Calculated properties

| Formula | Space group | Case | Method | Remark | Result |
|---|---|---|---|---|---|
| Cu2TaNbS6 | Pmc21 | +1.6% uniaxial strain along [010] | DFT (PBE) | - | volume 20.4 Å³/atom |
| lanthanum titanium aluminum oxide La3TiAl2O9 | P4/mmm | - | vdW-DF-C09 | - | energy of formation -3.61 eV/atom |
| Zr4HfCN4 | R-3m | +1.5% uniaxial strain along [0001] | DFT-LDA | - | lattice constant a 3.198 Å; lattice constant c 39.94 Å; density 8.609 g/cm³; mean distance to the nearest neighbour 2.261 Å; shortest distance from Hf to its first shell of neighbours 2.239 Å; longest distance from Hf to its first shell of neighbours 2.239 Å |
| sodium cobalt tin oxide Na2CoSnO4 | C2/m | - | DFT (PBE) | doubtful | hole mass (harmonic mean over directions) 5.333 m_e |
| ReZrS2Te2 | P-6m2 | - | PBE+D3(BJ) | - | density of states within about 0.2 eV of the Fermi level 0.908 states/eV per atom |
| tantalum molybdenum nitride TaMo3N4 | P2/m | +2.25% uniaxial strain along [001], other dimensions held | r2SCAN meta-GGA | - | density of states within about 0.2 eV of the Fermi level 0.490 states/eV per atom; energy relative to the unstrained cell 12.26 meV/atom; uniaxial stress, positive in tension 16.95 GPa |
| gallium aluminum phosphide Ga4Al3P7 | R3m | R3m order with 14% unlike pairs | LAK | - | calculated smallest direct gap 2.549 eV |
| Hf5N5O2 | C2/m | - | AM05 | - | energy of formation -2.33 eV/atom |